DFT results

Q: What does LC-ωPBE-D3(BJ)/SMD//B3LYP-D4 give for the aqueous oxidation of the Si-Si bond of Si(SiH3)2(OH)-SiH3 (a cluster model of silicon) by H2O2 (no further explicit waters, etchant at 1 mol/L, one-step oxidation) (remark: this method missed its lab check)?
A: The relative Gibbs energy of the pre-reactive complex (25 °C, separated reactants as zero) is 22.0 kJ/mol and the product-complex free energy at 25 °C, referenced to the free reactants is -499.3 kJ/mol.

Q: What does r²SCAN-D4//ωB97X-D3(BJ) give for the BH(CF₃) + H⁻ channel of DEA to gaseous BH₂(CF₃) (remark: not checked against measurements)?
A: The Eth (thermochemical, 0 K) is 3.67 eV.

Task: estimate the r²SCAN result for an O atom (bonded to 2 In, 1 Ga and 1 Zn at 1.86 to 2.50 Å) in amorphous mixed oxide of indium, gallium and zinc in the atomic proportions 2:1:1 (defect-free, melt-quenched sample 7) (remark: such values missed their lab check; a learned potential made the glass; the sign means little, as η is near 1).
Answer: nuclear quadrupole coupling constant C_Q of ¹⁷O -3.32 MHz and asymmetry parameter of the nuclear quadrupole interaction 0.95

Q: What does r²SCAN+rVV10 give for Mg and Nb co-doped wurtzite GaN (16.7% and 8.33% of cation sites, respectively) (single-domain, fully relaxed Ga₃₆Mg₈Nb₄N₄₈ supercell, one special quasi-random structure)?
A: The clamped-ion term e33^(0) is -0.83 C m⁻², the e33^int is 1.91 C m⁻² and the C33 (clamped-ion) is 415 GPa.

Q: What does rev-vdW-DF2 give for the Ru_2 cluster on α-cristobalite SiO₂(101) (4.9 NH₂/nm²) (unreacted with the surface) (remark: the same calculation in r2SCAN+rVV10 missed its lab check; the surface is metastable, as it has a lower form)?
A: The energy of the heaped or upright form less the flat-lying form is 0.27 eV.

Q: What does HSE06 ΔSCF on r²SCAN geometries give for a Zn atom (neighbours O at 2.09, 2.11, 2.11 and 2.28 Å; H at 1.61 Å; nearest metal Zn at 2.75 Å; 1.61 Å from the defect) at interstitial H (charge -1; as H on metal; nearest metals Zn at 1.6 Å, Zn at 1.8 Å, In at 2.7 Å, In at 2.7 Å and Zn at 3.2 Å) in amorphous InGaZnO₄ (remark: not checked against measurements; a learned potential made the glass; usually not the lowest form at this charge; includes a lasting rearrangement of the glass; without the cell's charged background, about 0.2 eV higher per unit of positive charge)?
A: The EB(Zn 2p) − ⟨EB(Zn 2p, defect-free film)⟩ is 0.10 eV.

Task: estimate the PBEsol result for grain-boundary Mn in fcc Rh, S11 (113)[11̄0] symmetric tilt boundary (solute concentration at the boundary of 1 atom/0.84 nm²) (remark: only its sign in r2SCAN was checked against measurements).
Answer: solute-induced change in the work of separation per solute atom in the Rice-Wang model, lowest-energy site on either fracture surface (negative = embrittling) -0.04 eV

Q: What does r²SCAN-D4//ωB97X-D3(BJ) give for the electron-induced dipolar dissociation of gaseous WO₂(NH₂)₂ into O⁻ and WO(NH₂)₂⁺ (remark: not checked against measurements)?
A: The Eth (thermochemical, 0 K) is 12.87 eV.